Computed values

Crystal, System, Method, Remark, P_Cu–V_Cu pair migration barrier along [1̄01] [eV], P_Cu–V_Cu pair migration barrier along [12̄1] [eV]
P diffusion along the coincidence interface of Cu(111) with N-terminated WC-type TaN(0001), "matched at 4:3 surface cells, rotated by 30°, TaN strained by -0.6% and -0.6%", PBEsol, the same calculation in r2SCAN missed its lab check; an idealized interface, 1.41, 1.41